{"formula": "TiWC2", "sg": "R-3m", "case": "(11-20) surface, 4.5 Å film", "xc": "r2SCAN+rVV10", "DOS within ~0.2 eV of E_F [states/eV per atom]": 0.431}
{"formula": "W4Mo(010) surface", "sg": "Fmmm, No. 69", "case": "4.5 Å film", "xc": "PBE", "DOS within ~0.2 eV of E_F [states/eV per atom]": 1.063}
{"formula": "Nb2BP", "sg": "P63/mmc", "case": "(11-20) surface, 6.7 Å film", "xc": "PBE", "DOS within ~0.2 eV of E_F [states/eV per atom]": 0.601}
{"formula": "IrO2", "sg": "P42/mnm", "case": "(001) surface, 4.7 Å film", "xc": "PBEsol", "DOS within ~0.2 eV of E_F [states/eV per atom]": 1.043}
{"formula": "CrAu4(110) surface", "sg": "I4/m, No. 87", "case": "9.2 Å film", "xc": "PBE", "DOS within ~0.2 eV of E_F [states/eV per atom]": 0.483, "spin polarisation near the Fermi level [%]": 37.62}
{"formula": "1T-TiSe2", "sg": "P-3m1", "xc": "PBEsol", "DOS within ~0.2 eV of E_F [states/eV per atom]": 0.320, "avg. Fermi velocity v_F [10⁵ m/s]": 4.283}
{"formula": "MnP-type CrP", "xc": "PBE", "DOS within ~0.2 eV of E_F [states/eV per atom]": 0.827}
{"formula": "TaWN2(11-20) surface", "sg": "P3m1, No. 156", "case": "9.1 Å film", "xc": "PBE", "remark": "doubtful: the cells may differ in a second way, such as a distortion that only some of them made, so their differences needn't come from the stated change", "DOS within ~0.2 eV of E_F [states/eV per atom]": 0.415}
{"formula": "AlCu", "sg": "C2/m, No. 12", "xc": "LDA", "DOS within ~0.2 eV of E_F [states/eV per atom]": 0.345}
{"formula": "W2Mo", "sg": "C2/m", "xc": "LDA", "DOS within ~0.2 eV of E_F [states/eV per atom]": 0.522}
{"formula": "Ni3Bi4(001) surface", "sg": "C2/m, No. 12", "case": "5.4 Å film", "xc": "r2SCAN+rVV10", "DOS within ~0.2 eV of E_F [states/eV per atom]": 0.506}
{"formula": "TiPdSi2(100) surface", "sg": "Pmn21, No. 31", "case": "3.9 Å film", "xc": "PBEsol", "DOS within ~0.2 eV of E_F [states/eV per atom]": 0.684}
{"formula": "ScTaFe", "sg": "Fmmm, No. 69", "xc": "PBE", "DOS within ~0.2 eV of E_F [states/eV per atom]": 1.075}
{"formula": "Ni", "sg": "Fm-3m", "case": "(110) surface, 11.0 Å film", "xc": "PBEsol", "DOS within ~0.2 eV of E_F [states/eV per atom]": 1.811, "spin polarisation near the Fermi level [%]": -79.55, "largest local magnetic moment (spin contribution) [Bohr magnetons]": 0.737}
{"formula": "FeB-type HfSi(100) surface", "case": "3.4 Å film", "xc": "PBEsol", "DOS within ~0.2 eV of E_F [states/eV per atom]": 0.884}
{"formula": "VReSi4", "case": "(100) surface slab, about 8 Å thick ({001} on the underlying tetragonal axes), with Sn for the outermost Si", "xc": "PBE", "DOS within ~0.2 eV of E_F [states/eV per atom]": 0.667}
{"formula": "V2W3(110) surface", "sg": "C2/m, No. 12", "case": "12.3 Å film", "xc": "PBEsol", "DOS within ~0.2 eV of E_F [states/eV per atom]": 0.816}
{"formula": "FeCo(010) surface", "sg": "Cmmm, No. 65", "case": "12.1 Å film", "xc": "PBE", "DOS within ~0.2 eV of E_F [states/eV per atom]": 0.939, "spin polarisation near the Fermi level [%]": -65.92, "largest local magnetic moment (spin contribution) [Bohr magnetons]": 2.830}
{"formula": "ZrGa3", "case": "(100) surface slab, about 10 Å thick, with Al for the outermost Ga", "xc": "PBEsol", "DOS within ~0.2 eV of E_F [states/eV per atom]": 0.631}
{"formula": "VPtNi", "sg": "Pmmm", "case": "(110) surface, 6.4 Å film", "xc": "r2SCAN", "DOS within ~0.2 eV of E_F [states/eV per atom]": 0.716}
{"formula": "RbC8", "sg": "P6/mmm", "xc": "PW91", "DOS within ~0.2 eV of E_F [states/eV per atom]": 0.224}
{"formula": "Ca2PtZn(010) surface", "sg": "Amm2, No. 38", "case": "6.3 Å film", "xc": "PBE", "DOS within ~0.2 eV of E_F [states/eV per atom]": 0.455}
{"formula": "Ti2NO", "sg": "R-3m, No. 166", "xc": "PBEsol", "DOS within ~0.2 eV of E_F [states/eV per atom]": 0.404, "avg. Fermi velocity v_F [10⁵ m/s]": 5.362}
{"formula": "InAlNSb", "sg": "P3m1", "xc": "r2SCAN+D3(BJ)", "DOS within ~0.2 eV of E_F [states/eV per atom]": 0.201}
{"formula": "Mn3Ir", "sg": "P63/mmc, No. 194", "xc": "LDA", "DOS within ~0.2 eV of E_F [states/eV per atom]": 1.036}
{"formula": "Ru2Al3(001) surface", "sg": "I4/mmm, No. 139", "case": "7.1 Å film", "xc": "r2SCAN", "remark": "doubtful", "DOS within ~0.2 eV of E_F [states/eV per atom]": 0.212}
{"formula": "ZrTiInN(11-20) surface", "sg": "P-6m2, No. 187", "case": "6.4 Å film", "xc": "r2SCAN", "DOS within ~0.2 eV of E_F [states/eV per atom]": 0.562}
{"formula": "RuCuBC(010) surface", "sg": "Amm2, No. 38", "case": "7.0 Å film", "xc": "rev-vdW-DF2", "DOS within ~0.2 eV of E_F [states/eV per atom]": 0.731}
{"formula": "Ni2TlS2", "sg": "I4/mmm", "xc": "r2SCAN", "DOS within ~0.2 eV of E_F [states/eV per atom]": 0.865}
{"formula": "Ta2NbGe6(001) surface", "sg": "C222, No. 21", "case": "13.6 Å film", "xc": "PBE", "DOS within ~0.2 eV of E_F [states/eV per atom]": 0.640}
{"formula": "Ti2SiGe(100) surface", "sg": "C2/m, No. 12", "case": "4.4 Å film", "xc": "r2SCAN", "DOS within ~0.2 eV of E_F [states/eV per atom]": 0.393}
{"formula": "MoReS4", "sg": "Pm, No. 6", "case": "2D form, 1 layer", "xc": "r2SCAN+D3(BJ)-ATM", "DOS within ~0.2 eV of E_F [states/eV per atom]": 0.527}